W2S3Se (P3m1), neutral H interstitial, 24-atom cell, from the pure elements by DFT (PBE) (remark: doubtful: it includes the strain energy of another functional's geometry) → formation energy E_f 1.8 eV
SnSi5(010) surface (Imm2), slab thickness 11.9 Å, H-passivated by HSE06@PBE → calculated smallest valence-to-conduction band gap at the same k-point 1.199 eV